DFT results

When trigonal Cu₂SSe (space group P3m1) is calculated with PET-OMat-S (machine-learned potential), the lowest optical-branch frequency at the BZ center (negative for an imaginary mode) is -38.34 cm-1.
We ran Stillinger-Weber (force field) on trigonal CdHgZnS₃ (space group P3m1) and found that its lowest optical-branch frequency at the BZ center (negative for an imaginary mode) is 56.38 cm-1.